Computed values

HSE06 predicts that triclinic V₂Zn₂O₇ in P1̄, #2 has a calculated least direct gap of 3.80 eV.
r²SCAN predicts that orthorhombic Zn₂NiSm in Cmcm, #63 has a shear modulus of 33 GPa and a Young's modulus of 88 GPa.
r²SCAN gives CaAl2O4 in Cmcm a shear modulus of 122 GPa and a Young's modulus of 304 GPa.
the study of a defect (r2SCAN, against HSE06's band edges) gives a H interstitial defect in orthorhombic BeGeN₂ in Pna2₁, #33 a defect's formation energy in mid-gap, under the growth that favours it of 2.23 eV.